Computed values

Q: What does r2SCAN ΔSCF on r2SCAN+rVV10 geometries give for a surface O atom (bonded to 2 Hf, and to Ta of the adsorbate; 0.1 Å above the adsorbate-free surface's top heavy atom) beside intact adsorbed Ta(NMe2)5 on bare monoclinic HfO2(-111) (coverage 0.76 per nm²) (remark: its lab check passed, but had no case like this; partly dissociated, with a bond stretched by over 18%)?
A: The O 1s core ionization energy (relative to the vacuum level of the surface with no adsorbate, calibrated using one experimental peak) is 535.23 eV, the ΔBE(O 1s) vs. the substrate peak is -0.25 eV, the O 1s initial-state shift vs. the substrate line is -0.17 eV and the ΔBE_final(O 1s) vs. substrate peak is -0.08 eV.

Q: What does PBEsol ΔSCF on r2SCAN+rVV10 geometries give for a surface O atom (bonded to 2 In, and to Hf of the adsorbate; 0.8 Å below the adsorbate-free surface's top heavy atom) beside reacted HfCl4 (split into Cl3Hf (on In and O) and Cl (on In)) on hydroxylated bixbyite In2O3(111), with 3.4 bridging OH per nm² (coverage 0.56 per nm²) (remark: its lab check passed, but had no case like this; other products may be lower)?
A: The O 1s core ionization energy (relative to the vacuum level of the surface with no adsorbate, calibrated using one experimental peak) is 534.49 eV and the ΔBE(O 1s) vs. the substrate peak is 0.43 eV.

Q: What does HSE06 ΔSCF on r2SCAN+rVV10 geometries give for an O atom (in C8H20N2OTa; bonded to H and Ta, and to Ga of the surface) of the adsorbed product of the step O-Ta(NtBu)(NEt2)2* + H2O → O-Ta(NtBu)(NEt2)(OH)* + HNEt2 (earlier: Ta(NtBu)(NEt2)3 binds at O-H and loses NEt2 as HNEt2) on amorphous InGaZnO₄ with a surface OH density of 6.9 nm⁻² (coverage 0.86 per nm²) (remark: its lab check passed, but had no case like this; one small patch, and a learned potential made the glass; the surface is metastable, as it has a lower form; the product may have lower forms)?
A: The O 1s core ionization energy (relative to the vacuum level of the surface with no adsorbate, calibrated using one experimental peak) is 536.88 eV and the ΔBE(O 1s) vs. the substrate peak is 2.34 eV.

Task: estimate the PBEsol ΔSCF on r2SCAN+rVV10 geometries result for a surface O atom (bonded to H and 2 Al, and to In of the adsorbate; donating 2 H bonds to O; level with the adsorbate-free surface's top heavy atom; one of 3 alike) beside intact adsorbed InI3 on hydroxyl-terminated α-Al₂O₃(0001) at a bridging OH coverage of 15.3 nm⁻² (coverage 0.73 per nm²) (remark: its lab check passed, but had no case like this).
Answer: O 1s core ionization energy (relative to the vacuum level of the surface with no adsorbate, calibrated using one experimental peak) 535.77 eV and ΔBE(O 1s) vs. the substrate peak 1.43 eV

Q: What does HSE06 ΔSCF on r2SCAN+rVV10 geometries give for an O atom (in a molecule with no bond to the surface; bonded to H and C; donating an H bond to O) of intact adsorbed 2,2,6,6-tetramethyl-3,5-heptanedione (enol) on (101) surface of α-cristobalite SiO₂ bearing 2.4 trimethylsiloxy and 2.4 OH groups per square nanometer (coverage 0.61 per nm²) (remark: its lab check passed, but had no case like this; one of several forms of this termination)?
A: The O 1s core ionization energy (relative to the vacuum level of the surface with no adsorbate, calibrated using one experimental peak) is 538.28 eV and the ΔBE(O 1s) vs. the substrate peak is 1.05 eV.

Q: What does HSE06 ΔSCF on r2SCAN+rVV10 geometries give for a surface O atom (bonded to 2 Zr, and to Si of the adsorbate; level with the adsorbate-free surface's top heavy atom) beside intact adsorbed SiH4 on bare monoclinic ZrO2(-111) (coverage 0.75 per nm²) (remark: its lab check passed, but had no case like this; at best metastable, as a reacted form is lower)?
A: The O 1s core ionization energy (relative to the vacuum level of the surface with no adsorbate, calibrated using one experimental peak) is 535.08 eV and the ΔBE(O 1s) vs. the substrate peak is -0.09 eV.

Task: estimate the HSE06 ΔSCF on r2SCAN+rVV10 geometries result for a surface O atom (bonded to Zn, and to C of the adsorbate; accepting an H bond from O; 0.6 Å above the adsorbate-free surface's top heavy atom) beside intact adsorbed acetylacetone (enol) on hydroxylated wurtzite ZnO(0001), with 5.6 bridging OH per nm² (coverage 0.92 per nm²) (remark: the slab has an unscreened polarization field; the slab's own field lowers the top's lines by roughly 0.2 eV against the substrate's; at best metastable, as a reacted form is lower; a bond of the surface opens).
Answer: O 1s core ionization energy (relative to the vacuum level of the surface with no adsorbate, calibrated using one experimental peak) 534.04 eV and ΔBE(O 1s) vs. the substrate peak 0.93 eV

Task: estimate the HSE06 ΔSCF on r2SCAN+rVV10 geometries result for a surface O atom (bonded to 3 Ti, and to Si of the adsorbate; 0.3 Å below the adsorbate-free surface's top heavy atom) beside intact adsorbed SiF4 on TiO₂(101) (anatase, clean surface) (coverage 0.86 per nm²) (remark: its lab check passed, but had no case like this; at best metastable, as a reacted form is lower).
Answer: O 1s core ionization energy (relative to the vacuum level of the surface with no adsorbate, calibrated using one experimental peak) 537.25 eV and ΔBE(O 1s) vs. the substrate peak 1.61 eV

Task: estimate the RPBE ΔSCF on r2SCAN+rVV10 geometries result for an O atom (in C3H7O; bonded to C, and to 3 Ti of the surface) of reacted iPrOH (split into C3H7O (on Ti) and H (on Ti)) on bare Ti(0001) (coverage 0.84 per nm²) (remark: its lab check passed, but had no case like this; other products may be lower).
Answer: O 1s binding energy (referenced to the Fermi level, calibrated to one measured line) 532.18 eV

Task: estimate the r2SCAN ΔSCF on r2SCAN+rVV10 geometries result for an O atom (bonded to C, and to 3 La of the surface) of intact adsorbed Mo(CO)6 on clean hexagonal La₂O₃(0001) (coverage 0.83 per nm²) (remark: its lab check passed, but had no case like this; a bond of the surface opens; a little less sure, as it converged slowly).
Answer: O 1s core ionization energy (relative to the vacuum level of the surface with no adsorbate, calibrated using one experimental peak) 535.61 eV

Q: What does RPBE ΔSCF on r2SCAN+rVV10 geometries give for a surface O atom (bonded to 3 Ru, and to W of the adsorbate; level with the adsorbate-free surface's top heavy atom) beside intact adsorbed WOCl4 on O-precovered Ru(0001) (0.25 ML, hcp sites, 2×2) (coverage 0.99 per nm²) (remark: its lab check passed, but had no case like this; at best metastable, as a reacted form is lower)?
A: The O 1s binding energy (referenced to the Fermi level, calibrated to one measured line) is 531.13 eV.